Q: What does DFT-PBEsol give for Pt₄NiCu₃ (P4/mmm, No. 123) (ε_[100] = +1.5%, uniaxial)?
A: The c lattice constant is 7.061 Å, the volumetric mass density is 16.18 g/cm3, the mean distance to the closest neighbouring atom is 2.599 Å, the smallest first-neighbour distance of nickel is 2.591 Å, the longest Ni bond length in the first coordination shell is 2.735 Å and the average Poisson strain is -0.601 %.